Task: estimate the r2SCAN + Boltzmann transport with a constant relaxation time result for YAuSn (space group P6$_3$mc) (r2SCAN structure) (remark: this method missed its lab check on Hall coefficients for a constant mean free path; the mean Hall coefficient's sign depends on the scattering that is assumed).
Answer: ordinary weak-field Hall coefficient at 295 K (negative if electron-like) (field along a) 129 ×10⁻¹⁰ m³/C, ordinary weak-field Hall coefficient at 295 K (negative if electron-like) (field along c) 203 ×10⁻¹⁰ m³/C and ordinary weak-field Hall coefficient at 295 K (negative if electron-like) (averaged over directions) 154 ×10⁻¹⁰ m³/C

Q: What does scalar-relativistic LDA give for a two-atom system of uncharged Ti and Nb in free space (lowest electronic state found, relative to the separate atoms) (remark: not checked against measurements)?
A: The interaction energy (2 Å apart) is -5.260 eV.

Q: What does LAK on r2SCAN geometries give for a Zn atom (bonded to 3 O; 2.57 Å from the defect) at an O vacancy (charge 0; the missing O was bonded to 2 In and 2 Zn; nearest metals In at 2.1 Å, In at 2.1 Å, Zn at 2.5 Å, Zn at 2.6 Å and Ga at 3.7 Å) in low-density a-InGaZnO$_4$ (ρ = 5.24 g/cm³) (remark: such values missed their lab check; a learned potential made the glass; includes a lasting rearrangement of the glass)?
A: The quadrupole coupling C_Q of ⁶⁷Zn is 48.0 MHz.

Q: What does r2SCAN ΔSCF give for an In atom (with a share of the trapped electrons; neighbours O at 2.07, 2.21, 2.21, 2.38 and 2.42 Å; nearest metal Ga at 2.86 Å; 1.81 Å from the defect) at an O vacancy holding one H (charge -1; as H on metal; the missing O was bonded to 4 In; nearest metals Ga at 1.7 Å, In at 1.7 Å, In at 1.8 Å, In at 3.2 Å and Zn at 3.6 Å) in amorphous mixed oxide of indium, gallium and zinc in the atomic proportions 4:1:1 (remark: not checked against measurements; a learned potential made the glass; it may ionize in a larger cell; metals trap two of the electrons, and in HSE06 such forms are almost never as stable as charge +1; without the cell's charged background, about 0.2 eV higher per unit of positive charge)?
A: The core-level In 3d binding-energy shift (relative to its element's mean in the defect-free film) is -0.12 eV.

Q: What does HISS give for Rh substituting for Si (Rh$_{\mathrm{Si}}$) in beta-trisilicon tetranitride (net spin 0 μB at charge +1 and 1 μB at charge 0) (remark: such values missed their lab check)?
A: The vertical emission energy if radiative (electron capture at charge +1) is 4.48 eV, the vertical photoionization energy (electron release from charge 0) is 6.03 eV, the vertical emission energy if radiative (hole capture at charge 0) is 0.59 eV and the vertical photoionization energy (hole release from charge +1) is 2.14 eV.

Task: estimate the scalar-relativistic PBE0 result for a two-atom system of uncharged V and Ga in free space (lowest electronic state found, classical scattering by the repulsive part of the potential, by centre-of-mass energy) (remark: not checked against measurements).
Answer: momentum-transfer cross section (at 100 eV) 3.60 Å², momentum-transfer cross section (at 300 eV) 2.15 Å², momentum-transfer cross section (at 1000 eV) 1.09 Å² and momentum-transfer cross section (at 3000 eV) 0.564 Å²

Q: What does HISS give for Te substituting for O (Te$_{\mathrm{O}}$) in β-gallium sesquioxide (space group C2/m) (on the O site with 3 Ga neighbours at a mean 1.91 Å, net spin 0 μB at charge +2 and 1 μB at charge +1) (remark: a lower electronic state was found; one charge is never the lowest (negative U); one vibration describes it poorly; other motions may carry the capture; the host also self-traps holes; such barriers missed their lab check, and real ones can be far lower)?
A: The Marcus capture barrier (hole capture at charge +1) is 0.10 eV.

Q: What does PBE0-D3(BJ)//ωB97X-D3(BJ) give for the gas-phase dissociative electron attachment e⁻ + InHMe2 → InHMe⁻ + CH3 (remark: not checked against measurements)?
A: The thermochemical threshold energy at 0 K is 1.42 eV.

Q: What does HISS give for a Si dangling bond (backed by two Si and one Ge, a centre of the Pb family) near the interface of SiO2 on Si0.75Ge0.25(001) strained to Si (0.9 Å into the Si0.75Ge0.25 from interface 1, Fermi level at the VBM of Si0.75Ge0.25, against H2 molecules) (remark: one site in one model; not checked against measurements)?
A: The formation energy from the H-passivated site (charge +1) is 1.39 eV, the formation energy from the H-passivated site (charge 0) is 1.24 eV and the formation energy from the H-passivated site (charge -1) is 2.13 eV.

Q: What does HSE06 at r2SCAN's lattice give for Si on Hf's site next to interstitial H in HfZrO4 (space group Pc) (polar orthorhombic phase, Hf and Zr in alternate (001) planes, charge +1, C1 symmetry) (remark: the structure may be metastable in r2SCAN)?
A: The bond length H-O (at the defect) is 0.971 Å, the distance H···O (to the nearest acceptor that the defect's H faces) is 1.904 Å and the mean distance from Si to 5 O neighbours (for the defect's Si) is 1.814 Å.

Task: estimate the rev-vdW-DF2 result for gaseous Hf(C17H29)(C7H7) (C17H29 has SMILES CC(C)c1c[c-](C(C)C)c(C(C)C)c1C(C)C, C7H7 has SMILES C1=CC=C[CH-]C=C1) (from the crystal with space group P21/c, 4 formula units per primitive cell, hypothetical packing copied from the Zr analogue).
Answer: dipole moment 3.04 D and mean Hf-C bond length 2.385 Å

Task: estimate the RPBE on r2SCAN geometries result for iridium(IV) oxide (space group P4$_2$/mnm).
Answer: formation energy -0.6 eV per atom
Experimentally, it has a formation enthalpy of -58 kcal/mol, or -0.838 eV/atom (298 K).

Q: What does ωB97X-D3(BJ) give for gaseous Ti(NMe2)(OH)3 (name: (dimethylamido)trihydroxotitanium)?
A: The Hirshfeld charge on the Ti atom is 0.64 e, the Hirshfeld charge on the dimethylamido ligand is -0.06 e and the Hirshfeld charge on each hydroxo ligand is -0.20 e.

Task: estimate the CCSD(T)//ωB97X-D3(BJ) result for the gas-phase ion-pair formation e⁻ + SiMe(CF3) → SiMe⁺ + CF3⁻ + e⁻ (remark: not checked against measurements).
Answer: thermochemical threshold energy at 0 K 8.40 eV

Task: estimate the scalar-relativistic MP2 result for a two-atom system of uncharged P and Ta in free space (lowest electronic state found, head-on collision, by centre-of-mass energy) (remark: not checked against measurements).
Answer: distance of closest approach (at 1000 eV) 0.569 Å

Task: estimate the optB88-vdW//rev-vdW-DF2 result for the elementary step HCHO* + * → HCO* + H* on Rh(111) (remark: not checked against measurements).
Answer: reaction energy (each species adsorbed separately) -0.43 eV